Within MACE-MPA-0+D3(BJ) (machine-learned potential), zirconium trisulfide (P2$_{1}$/m, monoclinic) is found to have a lowest Γ-point phonon frequency excluding acoustic modes (imaginary reported as negative) of 63.24 cm-1.
Within HISS+SOC, WPt$_{2}$Cu (P4/mmm, tetragonal) (-0.75% (100) biaxial strain) is found to have a cell volume per atom of 14.1 Å³ per atom.
Within PET-OMat-S (machine-learned potential), Au$_{4}$Zn (I4/mmm, tetragonal) is found to have a C$_{44}$ of 31.56 GPa, a Voigt-Reuss-Hill Poisson ratio ν$_{VRH}$ of 0.449, a longitudinal sound velocity v$_{l}$ (polycrystalline) of 2.947 km/s, a polycrystalline transverse sound velocity of 0.896 km/s and an elastic Debye temperature θ$_{D}$ of 117.7 K.
Within PBEsol, In$_{4}$N$_{3}$As (P3m1, trigonal) (ε_[0001] = -2.4%, uniaxial) is found to have a cell volume per atom of 17.9 Å³ per atom.